Simulation summary

Compound  System  Method  Remark  Result
Mo(110), with half a layer of O in threefold hollows (2×1)  surface Mo atom (bonded to 2 O and 10 Mo, and to F of the adsorbate; 1.1 Å below the adsorbate-free surface's top heavy atom) beside adsorbed atomic F, coverage 0.89 per nm²  r2SCAN on r2SCAN+rVV10 geometries  -  Bader atomic charge q(Mo) in the electronic ground state 0.78 e; final-state partial charge on Mo from Bader analysis, including the charge of the core hole 0.32 e
Si(100)-(2×1):H,OH with one of each on every dimer and all OH along the same edge of the row  Mo atom (in MoO2; bonded to 2 O, and to 2 O of the surface) of the adsorbed product of the step O-H* + O-MoO2Cl* → (O)2MoO2* + HCl (earlier: MoO2Cl2 binds at O-H and loses Cl as HCl), θ = 0.85 nm⁻²  r2SCAN on r2SCAN+rVV10 geometries  the product may have lower forms  Bader atomic charge q(Mo) in the electronic ground state 2.63 e